Computed values

According to r²SCAN+rVV10, a gain peak (mostly the antisymmetric deformation of CH3 bonded to C) in the infrared difference spectrum (after less before, reacting groups only, field normal to the surface, 20 cm-1 line width) of the step O-H* + Hf(OiPr)4 → O-Hf(OiPr)3* + iPrOH on α-cristobalite SiO2(101) surface with 4.9 single silanol groups per nm² (1.6 nm² cell) (remark: such values missed their lab check in r2SCAN+rVV10; the product may have lower forms) has a vibrational frequency in the harmonic approximation of 1488 1/cm.